Computed values

formula	space group	system	method	remark	result	measured
MnZnO2	P3m1	biaxial ε_∥ = -1.5%, (0001) plane	rigid-ion Morse (force field)	-	volume 12.6 Å³ per atom	-
ordered In0.4Ga0.6Sb	R3m	biaxial ε_∥ = -2%, (0001) plane	PBE	-	strain perpendicular to the (0001) plane 1.056 %	-
ordered In0.5Al0.5Sb	Pmn2_1	-	HSE06@PBE	-	calculated energy band gap 1.09 eV	-
ordered YIn0.5Ga0.5O3	P-6m2	+3.6% shear deformation between [11-20] and [0001]	LDA	-	hole effective mass (harmonic mean over directions) 1.203 m_e	-
ordered Si0.5Sn0.5	C2/c	-	PBE	without LO-TO splitting	highest-frequency Γ mode without LO–TO splitting 457 cm^-1	-
PtPdSi2	Pmn2_1	uniaxial strain ε = -4.5% along [100]	r²SCAN	-	calculated energy band gap 0.00 eV	-
HfVN2	P-6m2	-	PBE	-	volume 10.2 Å³ per atom	-
W2MoS3Se3	-	free-standing 2D crystal, in-plane uniaxial ε = +3.6%, ⊥ shortest lattice translation, other dimensions kept constant	PBEsol	-	energy difference ΔE with respect to the unstrained lattice 14.48 meV atom⁻¹; in-plane uniaxial stress (+ tensile, − compressive) 4.326 N/m	-
Hg3S2Se	P3m1	-	MACE-MPA-0 (machine-learned potential)	-	ΔH_f -0.16 eV atom⁻¹	-
KCuWCl6	F-43m	-	SevenNet-0 (machine-learned potential)	-	lowest zone-center optical phonon frequency (negative if imaginary) -85.65 cm^-1	-
PbSiN2	R3m	-	HSE06@PBE	-	calculated energy band gap 1.78 eV	-
K8CrO6	P6_3cm	-	PBE+U	-	ΔH_f -1.59 eV atom⁻¹	-
HfZr2Se6	P-3m1	-	MACE-MPA-0 (machine-learned potential)	doubtful: it relaxed to a cell whose proportions differ from the given one's by over 8%	ΔH_f -1.03 eV atom⁻¹	-
Ru8RhNi7As8	Fm-3m	-	PBE	-	magnetic moment per atom 0.11 μB/atom	-
3C-SiC	-	biaxial ε_∥ = -0.5%, (111) plane	GW (G0W0@PBE)	-	calculated smallest direct gap 5.569 eV	unstrained SiC (cubic, F-43m): smallest direct gap 6.0 eV (300 K)
ordered PdTe0.5Se0.5S	-	free-standing 2D crystal, both in-plane lattice constants changed by +1%	PBE	-	energy difference ΔE with respect to the unstrained lattice 1.739 meV atom⁻¹; mean in-plane 2D stress (positive = tensile) 0.530 N/m	-
NbRe3	P2/m	-	LDA	-	calculated energy band gap 0.00 eV	-
SnSi3O8	P2/m	-	r2SCAN0	-	calculated energy band gap 5.91 eV	-
thortveitite-type In2Ge2O7	C2/m	pressure: 6 GPa	rSCAN	-	effective mass of electrons 0.27 m_e	-
Ru2ClBr5	Amm2	-0.5% uniaxial strain along [100]	PBE+D3(BJ)	-	length of lattice vector a 5.765 Å; length of lattice vector b 11.10 Å; length of lattice vector c 6.328 Å; crystallographic density D_x 5.222 g/cm³; avg. NN distance r_NN 2.448 Å; minimum first-shell distance around Br 2.486 Å	-
body-centered cubic Mo	-	-	WC	-	electronic density of states near the Fermi level (within about 0.2 eV) 0.623 states/eV per atom; average Fermi velocity 8.040 10⁵ m/s	-
In2GaAsSb2	P3m1	-	PET-OMat-S+D3(BJ) (machine-learned potential)	-	lowest zone-center optical phonon frequency (negative if imaginary) 30.01 cm^-1	-
GeSc2Se2Te2	Imm2	uniaxial strain ε = -1.2% along [001]	PET-OMAD-S (machine-learned potential)	-	volume 25.2 Å³ per atom	-
ordered Ga1.5Al0.5O3	Cm	uniaxial strain ε = +1% along [010]	PET-OMat-S+D3(BJ) (machine-learned potential)	-	volume 10.4 Å³ per atom	-